Computed values

BHfNbSn (P-6m2, hexagonal) / r2SCAN / bulk elastic modulus: 142 GPa